First-principles data

formula & case & method & remark & result \\
\hline
decomposition of SiCl4* to SiCl3* + Cl* over silicon-terminated Mo3Si(110) with preadsorbed nitrogen (11.8 atoms/nm²) & cell cross-section 1.35 nm^2 & harmonic transition-state theory on RPBE//rev-vdW-DF2 & the surface itself rearranges; the layer rearranges into a higher form than its reference, and a lower one may exist; the layer rearranges into a lower form than its reference; the layer has a lower arrangement that the search missed; counts from the reactant's rearranged layer; may include a further rebuilding of the surface & log10 of the reverse rate constant in s⁻¹ at 300 °C, per site at unit coverages -6.9 \\
surface reaction H2O_ads → OH_ads + H_ads on Ru(10-15) with 5.9 × 10¹⁴ cm⁻² of preadsorbed C2H5 & cell cross-section 1.35 nm^2 & harmonic transition-state theory on rev-vdW-DF2 & this method missed its lab check on clean surfaces' barriers; the layer rearranges into a lower form than its reference; the layer has a lower arrangement that the search missed; the search may have missed a lower arrangement of the layer & log10 of the reverse rate constant in s⁻¹ at 300 °C, per site at unit coverages 3.4 \\
surface reaction O3_ads → O2_ads + O_ads on Rh(111) with 9.9 × 10¹⁴ cm⁻² of preadsorbed CO & cell cross-section 1.01 nm^2 & harmonic transition-state theory on RPBE//rev-vdW-DF2 & - & log10 of the reverse rate constant in s⁻¹ at 300 °C, per site at unit coverages -1.7; decadic logarithm of the reactive sticking coefficient at 300 °C in the absence of blocking by the layer 0.0 \\
reaction Ti(CH3)Cl3* + SiI3* → Ti(CH3)Cl2* + SiClI3* on C49-TiSi2(021) with Si termination (axis convention a < c < b) & - & harmonic transition-state theory on r2SCAN+rVV10//rev-vdW-DF2 & the same calculation in rev-vdW-DF2 missed its lab check on barriers; the surface itself rearranges; DFT didn't follow the whole path & log10 of the reverse rate constant in s⁻¹ at 300 °C, per site at unit coverages 10.1 \\
SiCl3N(CH3)2* → SiCl2N(CH3)2* + Cl* on the Ni/Si-terminated NiSi(010) surface (lattice parameters b < a < c) & - & harmonic transition-state theory on RPBE//rev-vdW-DF2 & - & log10 of the reverse rate constant in s⁻¹ at 300 °C, per site at unit coverages -2.6; log10 of the probability of reaction per surface impingement from the gas at 300 °C -17.2 \\
CCCC(CF2)O* → CCCC(CF)O* + F* step on a η2-CuAl(001) slab with Al/Cu termination, Miller indices referred to axes b < c < a & - & harmonic transition-state theory on RPBE//rev-vdW-DF2 & the surface itself rearranges; the saddle has no imaginary mode on a rigid slab; the saddle is mainly another motion than the bond's breaking & log10 of the reverse rate constant in s⁻¹ at 300 °C, per site at unit coverages -4.3 \\
Si3H8* → SiH3SiH2* + SiH3* over CoSi(100) terminated by Co and Si, Cl precoverage 8.5 nm⁻² & cell cross-section 1.17 nm^2 & harmonic transition-state theory on RPBE//rev-vdW-DF2 & the surface itself rearranges; the layer rearranges into a higher form than its reference, and a lower one may exist; no saddle, and the path may rise further & log10 of the reverse rate constant in s⁻¹ at 300 °C, per site at unit coverages 13.1 \\
step SiH4* + Br* -> SiH3* + HBr* on Si-terminated tetragonal MoSi2(112) at 6.5 Br per nm² precoverage & cell cross-section 1.24 nm^2 & harmonic transition-state theory on r2SCAN+rVV10//rev-vdW-DF2 & the same calculation in rev-vdW-DF2 missed its lab check on clean surfaces' barriers; the surface itself rearranges; the layer rearranges into a higher form than its reference, and a lower one may exist; the layer has a lower arrangement that the search missed & log10 of the reverse rate constant in s⁻¹ at 300 °C, per site at unit coverages 1.7 \\
reaction HI* → H* + I* on Mo(110) precovered with 2.3 acac per nm² & 1.75 nm² cell, acac: acetylacetonate & harmonic transition-state theory on RPBE//rev-vdW-DF2 & the layer rearranges into a higher form than its reference, and a lower one may exist; the layer has a lower arrangement that the search missed; the saddle is mainly another motion than the bond's breaking & log10 of the reverse rate constant in s⁻¹ at 300 °C, per site at unit coverages -12.1 \\
surface reaction AlH2(CH3)_ads → AlH2_ads + CH3_ads at the Al/Ru-terminated (110) surface of RuAl & - & harmonic transition-state theory on RPBE//rev-vdW-DF2 & the barrier may be far too high, as the path may not begin at the reactant's lowest pose; no saddle, as the path falls straight to the products & log10 of the reverse rate constant in s⁻¹ at 300 °C, per site at unit coverages 10.5; log10 of the probability of reaction per surface impingement from the gas at 300 °C 0.0 \\
reaction Ir(EtCp)(chd)* + H* → Ir(chd)* + EtCpH* on Ir(211) & EtCpH: 1-ethylcyclopentadiene, chd: 1,3-cyclohexadiene & harmonic transition-state theory on rev-vdW-DF2 & this method missed its lab check on barriers; close to its periodic image, so may depend on the cell's size; a lower path, on which other bonds change too, may exist; a much lower path may exist; only an estimate, as no saddle converged & log10 of the reverse rate constant in s⁻¹ at 300 °C, per site at unit coverages -14.2 \\
the reaction SiH3Cl* → SiH3* + Cl* on Si-terminated CoSi2(111) precovered with 0.7 iPr-dad per nm² & 1.49 nm² cell, iPr-dad: 1,4-diisopropyl-1,4-diazabutadiene & harmonic transition-state theory on RPBE//rev-vdW-DF2 & - & log10 of the reverse rate constant in s⁻¹ at 300 °C, per site at unit coverages -2.3; decadic logarithm of the reactive sticking coefficient at 300 °C in the absence of blocking by the layer -14.2 \\